Calculated properties

crystal; symmetry; theory; result
Cu4SnTe4; #2; r²SCAN+rVV10; "density 6.64 g/cm³; energy above competing phases 35 meV/atom; cohesive energy 3.43 eV/atom; states at Fermi level 0.30 per eV per atom"
CuIr6Ta7; #123; r²SCAN; "shear modulus 103 GPa; Young's modulus 276 GPa"
epsilon-Co3N; -; r²SCAN; formation energy 0.17 eV/atom
Cr2N2TiZn; #194; r²SCAN; "density 6.15 g/cm³; energy above competing phases 62 meV/atom; cohesive energy 4.69 eV/atom; states at Fermi level 0.28 per eV per atom"